DFT results

1. α-quartz SiO2(10-10) with 7.6 vicinal silanols per nm², etch step (*O)3SiF + HF(g) + HF(g) → (*O)2SiF2 + *OH + HF(g) (HF breaking the Si-O back bond, with a second HF as the proton's relay), 1.31 nm² cell: rev-vdW-DF2//r²SCAN+rVV10 (remark: r2SCAN+rVV10 missed its lab check on barriers; a lower path may exist; the reference surface relaxed to a lower form) activation barrier relative to the adsorbed reactants 2.12 eV, transition state energy ETS referenced to the free reactants 0.89 eV, reverse barrier height measured from the adsorbed product state 0.97 eV
2. Ge(111) with every top Ge atom bearing a single H, etch step (*Ge)GeCl3 + H(g) → *Ge• + GeHCl3(g) (H• breaking the last Ge-Ge back bond), 1.25 nm² cell: HSE06-D3(BJ)//r²SCAN+rVV10 with a ωB97M-V cluster correction (remark: r2SCAN+rVV10 missed its lab check on barriers; its electronic state is in doubt; semilocal DFT tends to lower or remove radicals' barriers) activation barrier relative to the adsorbed state 0.53 eV, apparent activation barrier relative to the separated reactants 0.57 eV
3. H-Si(100) surface (2×1, 1 H on each dimer atom), etch step (*Si)2(*SiH)Si• + CH2F2(g) → (*Si)2(*SiH)SiF + CH2F(g) (the dangling bond taking F from CH2F2), 1.18 nm² cell: r²SCAN+rVV10 (remark: this method missed its lab check on barriers; semilocal DFT tends to lower or remove radicals' barriers) activation barrier relative to the adsorbed reactants 0.98 eV, transition state energy ETS referenced to the free reactants 0.77 eV, reverse barrier height measured from the adsorbed product state 1.67 eV, overall activation energy (maximum energy rise from any state to any later state, desorption included) 0.98 eV
4. a-Si3N4 with coverages of 4.3 nm⁻² for F and 4.3 nm⁻² for NH, etch step (*N)2(*NH)SiF + CHF3(g) → (*N)2SiF2 + *NH(CHF2) (CHF3 breaking the Si-N back bond (to *NH)), at the Si that starts bonded to F at 1.59, N at 1.69, N at 1.80 and N at 1.84 Å, whose 1.69 Å bond breaks, 1.16 nm² cell: rev-vdW-DF2//r²SCAN+rVV10 (remark: r2SCAN+rVV10 missed its lab check on barriers; a state is metallic, and so sensitive to the k-mesh; a structure isn't fully relaxed; its edge-sharing tetrahedra may be unusually reactive; one patch of a glass that a learned potential made; one site of one small amorphous model; other bonds change too; the surface is metastable, as it has a lower form) activation barrier relative to the adsorbed reactants 2.25 eV, transition state energy ETS referenced to the free reactants 1.95 eV, back-reaction barrier 4.56 eV, overall barrier height (largest energy of any state relative to any preceding state) 2.25 eV